DFT results

We ran r2SCAN+rVV10 on Y4SnTeSe2 in P2/m and found that its lightness in the CIE L*a*b* color space is 64, its a* value is -1, its b* coordinate in CIELAB colour space is -1 and its CIE 1976 a,b chroma is 1.

When RbBaAlF6 in P-31c is calculated with HSE06, the computed E_gap is 8.30 eV.